DFT results

Within r2SCAN meta-GGA, interstitial copper in hafnon (hafnium silicate) (remark: this charge state isn't settled) is found to have a nearest-neighbour Cu–O distance, charge state -3 of 1.96 angstrom, a nearest-neighbour Cu–O distance, charge state -4 of 1.94 angstrom and a nearest-neighbour Cu–O distance, charge state -5 of 1.93 angstrom.